hybrid DFT (HSE06) gives an O vacancy with added 2 F near the interface of Al2O3 on 4H-SiC(0001) (0.8 Å into the amorphous Al2O3 from interface 1, the Si face, (0001), of 4H-SiC against Al2O3) (remark: one site in one model; includes a wider rearrangement of the stack; not checked against measurements) a binding energy (positive if bound) relative to 2 separate atoms of interstitial F 2.8 Å into the amorphous Al2O3 (Fermi level at mid-gap of 4H-SiC) of 1.89 eV and a binding energy (positive if bound) relative to 2 separate atoms of interstitial F 2.8 Å into the amorphous Al2O3 (Fermi level at the CBM of 4H-SiC) of -1.24 eV.